Simulation summary

We ran r2SCAN+rVV10 on the band of the symmetric C-H stretch of CH2 bonded to two Ir (one mode per cell) at the reacting site after the step Me* → CH2* + H* (earlier: Me is adsorbed alone) on bare (111)-oriented Ir (simulation cell of 1.0 nm²) (remark: such values missed their lab check in r2SCAN+rVV10; other bonds also changed, which the equation doesn't show; the product may have lower forms) and found that its harmonic vibrational wavenumber ν̃ is 2977 cm⁻¹, its anharmonic wavenumber ν̃_anh (Morse approximation) is 2839 cm⁻¹ and its harmonic frequency of the deuterated isotopologue (D replacing H) is 2155 cm⁻¹.